Q: What does r2SCAN+rVV10 give for amorphous Hf80Ta15La5 oxide (remark: a learned potential made the glass; this method failed its lab check; its conductivities tend to be low)?
A: The Allen-Feldman thermal conductivity at 600 K is 0.966 W/mK.

Q: What does r2SCAN+rVV10 give for a-Si-Zr-Al-O-N (cation ratio Si:Zr:Al = 54:25:21, N/(N+O) = 0.51) (remark: a learned potential made the glass; this method failed its lab check; its conductivities tend to be low)?
A: The Allen-Feldman thermal conductivity at 100 K is 0.422 W/mK, the Allen-Feldman thermal conductivity at 150 K is 0.630 W/mK, the Allen-Feldman thermal conductivity at 200 K is 0.786 W/mK, the Allen-Feldman thermal conductivity at 250 K is 0.902 W/mK, the Allen-Feldman thermal conductivity at 400 K is 1.11 W/mK and the Allen-Feldman thermal conductivity at 500 K is 1.18 W/mK.

Task: estimate the r2SCAN+rVV10 result for a-Ge–Se–S (5 at.% Ge, 63 at.% Se and 32 at.% S) (remark: a learned potential made the glass; this method failed its lab check; its conductivities tend to be low).
Answer: Allen-Feldman thermal conductivity at 100 K 0.114 W/mK, Allen-Feldman thermal conductivity at 150 K 0.119 W/mK, Allen-Feldman thermal conductivity at 200 K 0.121 W/mK, Allen-Feldman thermal conductivity at 250 K 0.122 W/mK, Allen-Feldman thermal conductivity at 400 K 0.123 W/mK and Allen-Feldman thermal conductivity at 500 K 0.123 W/mK

Q: What does r2SCAN+rVV10 give for a-Si-Mg-O-N (cation ratio Si:Mg = 69:31, N/(N+O) = 0.5) (remark: a learned potential made the glass; this method failed its lab check; its conductivities tend to be low)?
A: The Allen-Feldman thermal conductivity at 100 K is 0.485 W/mK, the Allen-Feldman thermal conductivity at 150 K is 0.743 W/mK, the Allen-Feldman thermal conductivity at 200 K is 0.932 W/mK, the Allen-Feldman thermal conductivity at 250 K is 1.07 W/mK, the Allen-Feldman thermal conductivity at 400 K is 1.31 W/mK and the Allen-Feldman thermal conductivity at 500 K is 1.39 W/mK.

Task: estimate the r2SCAN+rVV10 result for a-Si-Ca-O-N (cation ratio Si:Ca = 84:16, N/(N+O) = 0.18) (remark: a learned potential made the glass; this method failed its lab check; its conductivities tend to be low).
Answer: Allen-Feldman thermal conductivity at 600 K 1.10 W/mK